Calculated properties

Formula  Functional  Result
Σ = 7 (123) boundary in Cu with C inserted into interstice 2  r2SCAN (VASP, on a learned potential's structure, cutoff ev: 450, mesh ang: 32)  segregation energy normalized by the number of defects -0.8 eV; grain boundary excess energy 0.43 J m-2
Σ11(113) Rh grain boundary with S segregated to interstitial site 1  r2SCAN  segregation energy normalized by the number of defects -0.78 eV; excess volume per unit area 1.14 Å
Σ17(410) copper grain boundary with oxygen replacing the host atom at the roomy site  r2SCAN (our DFT code, on a learned potential's structure, coarse mesh)  segregation energy normalized by the number of defects -1.06 eV
O-doped Ru (10-11) GB (substitutional, loose site, 2× cell)  r2SCAN  segregation energy normalized by the number of defects 0.64 eV; grain boundary excess energy 0.96 J m-2; excess volume per unit area 0.615 Å; specific resistance AR 0.617 fΩ m²
a (10-11) grain boundary in Ru with S for its roomy atom  r2SCAN  segregation energy normalized by the number of defects -0.56 eV; grain boundary excess energy -0.11 J m-2; excess volume per unit area 1.21 Å; specific resistance AR 0.586 fΩ m²